- FeCoMn2 [F-43m], +2% biaxial strain in the (111) plane: PBE density of states within about 0.2 eV of the Fermi energy 0.997 states/eV per atom, average Fermi velocity 1.713 10⁵ m/s, spin polarization P close to the Fermi level 69.19 %, maximum spin magnetic moment on a single atom 2.650 μB, strain-induced change in total energy 11.06 meV per atom, mean in-plane normal stress in the tension-positive convention 7.576 GPa
- CdAl2SiO6 [P-6m2]: PBEsol density of states within about 0.2 eV of the Fermi energy 0.060 states/eV per atom
- ZrTe (zirconium monotelluride) [#187]: revTPSS (remark: doubtful) density of states within about 0.2 eV of the Fermi energy 0.124 states/eV per atom
- ZrSi₃C₂Ge₂ [#160], P = 16 GPa: GFN1-xTB (tight binding) density of states within about 0.2 eV of the Fermi energy 0.516 states/eV per atom
- GaZn₄CdOs₂ [#166]: RPBE density of states within about 0.2 eV of the Fermi energy 0.395 states/eV per atom
- V₂CSi [#166]: PBEsol density of states within about 0.2 eV of the Fermi energy 0.959 states/eV per atom, average Fermi velocity 2.877 10⁵ m/s
- SnNi [#221]: PBEsol density of states within about 0.2 eV of the Fermi energy 0.554 states/eV per atom, average Fermi velocity 6.024 10⁵ m/s, elastic stiffness coefficient c11 149.1 GPa, elastic stiffness coefficient c12 110.7 GPa, elastic stiffness coefficient c44 -0.46 GPa
- Ni₂FeMn [#47], (100) biaxial strain, ε_∥ = +2%, ε_⊥ = 0: PBEsol density of states within about 0.2 eV of the Fermi energy 0.850 states/eV per atom, spin polarization P close to the Fermi level -51.85 %, maximum spin magnetic moment on a single atom 3.352 μB
- MoTiN₂ [#164], under uniaxial strain of +3% in the [1-100] direction, other dimensions fixed: PBE density of states within about 0.2 eV of the Fermi energy 0.338 states/eV per atom, average Fermi velocity 3.288 10⁵ m/s, strain-induced change in total energy 13.54 meV per atom, uniaxial stress σ (positive in tension) 14.36 GPa
- NiPtCo [#44], +1.5% uniaxial strain parallel to [100]: PBEsol density of states within about 0.2 eV of the Fermi energy 0.975 states/eV per atom, average Fermi velocity 3.143 10⁵ m/s, spin polarization P close to the Fermi level -61.91 %, maximum spin magnetic moment on a single atom 1.831 μB, strain-induced change in total energy 2.820 meV per atom, uniaxial stress σ (positive in tension) 4.856 GPa
- C54 TiSi2 [Fddd]: PBE density of states within about 0.2 eV of the Fermi energy 0.368 states/eV per atom
- CdZrBi2 [R-3m]: PBEsol density of states within about 0.2 eV of the Fermi energy 0.480 states/eV per atom, average Fermi velocity 6.310 10⁵ m/s
- Zr₂HfN₃ [#71]: r2SCAN density of states within about 0.2 eV of the Fermi energy 0.314 states/eV per atom
- HgZn2PAs [P4mm]: PBE+D3(BJ) density of states within about 0.2 eV of the Fermi energy 0.325 states/eV per atom
- Ni₃Pd₃GeSi₂ [#174], (0001) biaxial strain, ε_∥ = +2.4%, ε_⊥ = 0: r2SCAN density of states within about 0.2 eV of the Fermi energy 0.244 states/eV per atom
- Mo₂VTaP₄ [#25]: LDA density of states within about 0.2 eV of the Fermi energy 0.460 states/eV per atom